Calculated properties

Formula  Space group  System  Theory  Remark  Result  experiment
rhombohedral V3Mo2(11-20) surface  #166  8.5 Å thin film  HSE06 hybrid DFT  doubtful: it includes the strain energy of another functional's geometry  specific surface energy 2.97 J m-2  -
orthorhombic LaHfNO2  #24  phosphorus replacing nitrogen, substitution level 1/6  r2SCAN meta-GGA  -  lattice parameter along the a axis 5.936 Å; unit cell dimension b 6.006 Å; cell length c 8.119 Å; mean dopant-site bond length (CN = 2) 2.469 Å; change in cell volume per atom 3.917 %  -
rhombohedral HfZrAsP(11-20) surface  #160  3.7 Å thin film  r2SCAN meta-GGA  -  specific surface energy 1.52 J m-2  -
triclinic Cd5S2Se2Te  #1  neutral interstitial copper, relative to the pure elements, supercell of 30 atoms  optB88-vdW  doubtful: it includes the strain energy of another functional's geometry  ΔE_f 1.84 eV  -
orthorhombic GaAl4P4As  #44  -  DFT (PBEsol)  -  cell volume per atom 20.9 Å^3/atom  -
tetragonal HfNb2VC4(100) surface  #139  8.9 Å thin film  DFT (PBEsol)  -  specific surface energy 1.56 J m-2  -
monoclinic Ba2SrZn3O6  #5  -  HSE06 hybrid DFT  -  elastic Debye temperature θ_D 337.6 K  -
Pb4SnS4Se  I4mm  -  r2SCAN meta-GGA  -  cell volume per atom 26.8 Å^3/atom  -
C54 titanium disilicide  #70  vanadium replacing titanium, substitution level 1/12  HSE06 hybrid DFT  -  substitutional energy 0.21 eV  -
rhombohedral La2RuNi3  #166  zirconium replacing lanthanum, substitution level 1/8  DFT (PBEsol)  -  substitutional energy -0.10 eV  -
hexagonal NbNi2Al  #194  neutral nickel antisite on the niobium site, 32-atom host supercell  DFT-LDA  -  electronic DOS in a window of about ±0.4 eV centered on the Fermi energy 0.648 states/eV per atom  -
hexagonal MgLaPd(10-10) surface  #189  13.2 Å thin film  HISS  -  theoretical energy gap 0.00 eV  -
Hf3ZrRu4Co16  P-43m  -  PET-OMat-S (machine-learned potential)  -  cell volume per atom 12.9 Å^3/atom  -
L21 NbNi2Sn  -  neutral nickel-site vacancy, 32-atom host supercell  OFR2  -  electronic DOS in a window of about ±0.4 eV centered on the Fermi energy 0.673 states/eV per atom  -
orthorhombic tin dioxide (SnO2)  #62  (001) slab, 11.3 Å thin film  TASK  -  conduction band minimum below the vacuum level 5.65 eV  SnO2 (P42/mnm): electron affinity = 4.8 eV
orthorhombic Cu3AsS4  -  gallium replacing copper (site 1 of 2), substitution level 1/12  PET-OMat-S (machine-learned potential)  -  substitutional energy -0.18 eV  -
tetragonal Ni4CuAl5(110) surface  #123  8.2 Å thin film  r2SCAN meta-GGA  -  average nearest-neighbor distance 2.438 Å; extent of the slab's atomic coordinates along the surface normal 6.324 Å; closest atom–atom distance 2.375 Å  -
tetragonal YNi2Zn4(100) surface  #139  9.5 Å thin film  r2SCAN meta-GGA  -  theoretical energy gap 0.00 eV  -
orthorhombic Sc3RhCo2Ge3  #38  -  r2SCAN+rVV10  -  electronic DOS in a window of about ±0.2 eV centered on the Fermi energy 0.416 states/eV per atom  -
YSi2  P6/mmm  Ge substituting for Si, 1 in 16  WC  -  electronic DOS in a window of about ±0.4 eV centered on the Fermi energy 0.520 states/eV per atom  -
cubic ScTaRuFe  #216  tungsten replacing tantalum, substitution level 1/8  OFR2  -  electronic DOS in a window of about ±0.4 eV centered on the Fermi energy 0.554 states/eV per atom  -
Ir4Zn3Si  I4/mmm  Cu substituting for Zn (14-fold site), 1 in 12  DFT (PBEsol)  -  electronic DOS in a window of about ±0.4 eV centered on the Fermi energy 0.389 states/eV per atom  -
monoclinic Au5Zn2Al2(001) surface  #12  15.5 Å thin film  HSE12s  -  theoretical energy gap 0.00 eV  -
RbCdBiCl6  P312  -  HSE06 hybrid DFT  -  cell volume per atom 34.3 Å^3/atom  -
ZrPtSe3Te  Cm  -  rev-vdW-DF2  -  electronic DOS in a window of about ±0.4 eV centered on the Fermi energy 0.275 states/eV per atom  -
monoclinic Nb2MoS5Se  #8  -  rVV10  -  K_0 52 GPa  -
hexagonal Ti2Ge  #194  -  r2SCAN-L  doubtful: it includes the strain energy of another functional's geometry  ΔH_f -0.54 eV per atom  -
trigonal PtTiNb2S8  #156  tungsten replacing niobium (site 2 of 2), substitution level 1/8  r2SCAN+D3(BJ)  -  substitutional energy 1.89 eV  -
orthorhombic AgSe2NbO7  #63  tellurium replacing selenium, substitution level 1/8  PET-OMat-S+D3(BJ) (machine-learned potential)  -  substitutional energy -0.88 eV  -
monoclinic PtPd3Ni4  #12  zinc replacing palladium (next to 8 Ni and 4 Pd), substitution level 1/12  r2SCAN meta-GGA  -  mean dopant-site bond length (CN = 12) 2.621 Å  -
monoclinic V2Pt3S3Se7  #8  nanosheet, 1-layer  r2SCAN+D3(BJ)-ATM  doubtful  E_vac − E_VBM 5.40 eV  -
trigonal HfPdNiAl  #164  -  DFT (PBEsol)  -  frequency of the lowest Γ-point optical mode (negative values denote imaginary frequencies) 95.66 1/cm  -